First-principles data

## monoclinic (P21/c) HfO2, clamped to the polar phase's (111) plane at -3% biaxial strain, in its own lowest orientation
DFT (PBEsol) results
remark: not checked against measurements; the monoclinic phase is strongly distorted
energy relative to the polar Pca21 film: -22.3 meV per formula unit

## magnesium-doped HfO2, antipolar orthorhombic phase (Pbca), 3.12% of cation sites doped, 1.56% of oxygen sites vacant as compensation, polar-phase (001) in-plane lattice, ε_∥ = +3%, this phase in its lowest-energy epitaxial orientation, single quasirandom Hf31MgO63 supercell
r2SCAN+rVV10 results
remark: not checked against measurements
energy relative to the polar Pca21 film: -32.3 meV per formula unit